Formula; Space group; Theory; Result
C₁₂H₁₁BrN₂O₂; P1̄; r2SCAN+rVV10; "hole mass (at 5° from c) 2.0 m_e; hole mass (at 9° from b) 15 m_e; hole mass (at 8° from the normal to the bc plane) 22 m_e"
CsLa(SeO₄)₂; P3̄; r²SCAN; "hole mass (in the ab plane) 5.4 m_e; hole mass (along c) 4.7 m_e"
CaCuN; C2/c; r²SCAN; "hole mass (at 6° from the normal to the bc plane) 0.23 m_e; hole mass (along b) 3.4 m_e; hole mass (at 6° from c) 3.8 m_e"
RbTlCo2Br8; P-1; r2SCAN+U+rVV10; "hole mass (at 11° from [110]) 2.4 m_e; hole mass (at 15° from [1−10]) 3.2 m_e; hole mass (at 11° from the normal to the ab plane) 9.1 m_e"
Fr₃Br₂Cl; P3̄m1; r2SCAN+rVV10; "hole mass (in the ab plane) 5.9 m_e; hole mass (along c) 6.9 m_e"
barium azide (Ba(N₃)₂); P2₁/m; r²SCAN; "hole mass (along a) 2.4 m_e; hole mass (along b) 7.0 m_e"
Sr₃S₂I₂; C2/m; r2SCAN+rVV10; "hole mass (at 2° from the normal to the bc plane) 0.98 m_e; hole mass (along b) 1.5 m_e; hole mass (at 2° from c) 3.7 m_e"
PmBr₂F; R3m; r2SCAN+rVV10; "hole mass (in the ab plane) 2.9 m_e; hole mass (along c) 0.50 m_e"